{"compound": "hexagonal germanium oxide", "system": "nearest-neighbor Si_{Ge}–Si_{Ge} pair, charge 0, C1 symmetry, local vibrational mode: the 7th highest of 16, shared by the defect's Si and Si, in a phonon gap", "method": "DFT (r2SCAN)", "remark": "its lab check passed, but had no case like this", "isotope shift of the harmonic wavenumber (³⁰Si in place of ²⁸Si at both of the defect's Si) [cm-1]": -15.8, "isotope shift of the harmonic wavenumber (¹⁸O in place of ¹⁶O at an O 1.62 Å from the defect's Si) [cm-1]": -6.4}
{"compound": "A-lanthanum(III) oxide", "system": "nearest-neighbor Hᵢ–Y_{La} pair, charge +1, C1 symmetry, local vibrational mode: the highest of 3, mainly a stretch of O-H", "method": "DFT (r2SCAN)", "remark": "rough, as the stretch pulls hard on its neighbours", "isotope shift of the harmonic wavenumber (D in place of the defect's H) [cm-1]": -915.5, "harmonic H/D wavenumber ratio (D in place of the defect's H)": 1.371, "isotope shift of the harmonic wavenumber (¹⁸O in place of ¹⁶O at an O 0.98 Å from the defect's H) [cm-1]": -11.8}
{"compound": "rutile tin(IV) oxide", "space_group": "P4₂/mnm", "system": "nearest-neighbor Zn_{Sn}–N_{O} pair, charge +3, C1 symmetry, local vibrational mode: the 2nd highest of 3, an asymmetric O-N-O stretch", "method": "DFT (r2SCAN)", "remark": "its lab check passed, but had no case like this", "isotope shift of the harmonic wavenumber (¹⁵N in place of ¹⁴N at the defect's N) [cm-1]": -25.5, "isotope shift of the harmonic wavenumber (¹⁸O in place of ¹⁶O at an O 1.27 Å from the defect's N) [cm-1]": -15.1}
{"compound": "zinc blende indium monophosphide", "space_group": "F4̄3m", "system": "nearest-neighbor V_{P}–C_{P} pair, charge +2, Cs symmetry, local vibrational mode: the 3rd highest of 3, mainly a stretch of In-C", "method": "DFT (r2SCAN)", "isotope shift of the harmonic wavenumber (¹³C in place of ¹²C at the defect's C) [cm-1]": -17.5}